First-principles data

| formula | theory | energy of the ²E state [eV] | Stokes shift ΔE$_S$(⁴T_2) [eV] | emission transition energy [eV] |
|---|---|---|---|---|
| Rb2NaGaF6:Cr³⁺ | Our DFT code and PySCF (periodic CASCI) | 1.954 | 0.412 | 1.412 |
| chromium(III) impurity in Cs$_2$KAlF$_6$ at a pressure of 8 gigapascals | VASP and PySCF (embedded CASSCF) | 2.442 | 0.283 | 1.761 |